[r2SCAN meta-GGA] an O vacancy with added 2 H near the interface of amorphous Al2O3 on bixbyite In2O3(001), 1.2 Å into the amorphous Al2O3 from interface 1 (remark: one site in one model; shallow levels aren't counted; the passivant doesn't stay bonded at the defect; includes a wider rearrangement of the stack; its depth differs with its charge): stable charge across the gap of bixbyite In2O3 = 4 e